Computed values

Calculations on a P-for-N substitution (site 7 of 7) in W6V2CN7 in P3m1, no. 156 (dopant: P, 14.3%) with rev-vdW-DF2 yield a density of states within about 0.4 eV of the Fermi level of 0.448 states/eV per atom.

Calculations on HfAu4Hg in C2/m with DFT-PBEsol yield a mean distance from Au to its 10 nearest neighbours of 2.903 Å.

Calculations on a neutral vacancy on the Zn sublattice in ZnSnGe2O6 in R3, no. 146 (40-atom simulation cell, with respect to the elemental phases) with DFT (LDA) (remark: doubtful: it includes the strain energy of another functional's geometry) yield a defect formation energy of 1.0 eV.

Experimentally, Zr3N4 (I-43d) has a band gap of 1.6 eV (cubic (c-Zr3N4)). With DFT (LDA), we obtain for Th3P4-type zirconium(IV) nitride a calculated widest gap near the Fermi level of 0.614 eV and a calculated gap between filled and empty levels of 0.614 eV.